DFT results

Formula, Space group, System, Functional, Remark, Result
PdAuSn8, #21, biaxially strained by +1.6% in the (010) plane, rSCAN, doubtful, E_strain 3.887 meV/atom
ZnGeN2 (zinc germanium nitride), #156, "(0001) biaxial strain, ε_∥ = +2.25%, ε_⊥ = 0", GGA-PBEsol, -, E_strain 13.24 meV/atom; mean in-plane normal stress in the tension-positive convention 7.988 GPa
MoSiC2, #156, "(11-20) biaxial strain, ε_∥ = +4.5%, ε_⊥ = 0", PET-MAD-S 1.6 (machine-learned potential), -, E_strain 71.09 meV/atom; mean in-plane normal stress in the tension-positive convention 20.31 GPa
CuAu-I-type Ga2SbAs, -, biaxially strained by +0.8% in the (110) plane, GGA-PBE, -, E_strain 0.831 meV/atom; mean in-plane normal stress in the tension-positive convention 0.678 GPa
Cs2CuInBr6, I4/mmm, -0.75% biaxial strain in the (110) plane, PET-OMat-S (machine-learned potential), -, E_strain 0.365 meV/atom; mean in-plane normal stress in the tension-positive convention -0.226 GPa
MoN (molybdenum mononitride), #194, under +5.4% shear between [1-100] and [0001], PET-MAD-S 1.6 (machine-learned potential), -, E_strain 15.92 meV/atom; stress in shear 9.692 GPa
cubic CsO4Cl, F-43m, +0.5% uniaxial strain along [110], MACE-MPA-0+D3(BJ) (machine-learned potential), -, E_strain 0.018 meV/atom; uniaxial stress (tension positive) 0.060 GPa
MgZnO2, #166, biaxially strained by -1.5% in the (0001) plane, SevenNet-0 (machine-learned potential), -, E_strain 4.338 meV/atom; mean in-plane normal stress in the tension-positive convention -4.771 GPa
BaSr2Sn3O9, #123, uniaxial [110] strain of +1.6%, rigid-ion Morse (force field), -, E_strain 2.460 meV/atom; uniaxial stress (tension positive) 3.588 GPa
WMoS3Se, #156, biaxially strained by -1.6% in the (0001) plane, PET-OMat-S+D3(BJ) (machine-learned potential), -, E_strain 7.617 meV/atom; mean in-plane normal stress in the tension-positive convention -4.342 GPa
Y2O3 (yttrium(III) oxide), #167, biaxially strained by +0.75% in the (0001) plane, GGA-PBE, -, E_strain 1.389 meV/atom; mean in-plane normal stress in the tension-positive convention 2.153 GPa
MgO (magnesia), #136, uniaxial [001] strain of -1%, SevenNet-l3i5+D3(BJ) (machine-learned potential), -, E_strain 0.437 meV/atom; uniaxial stress (tension positive) -1.131 GPa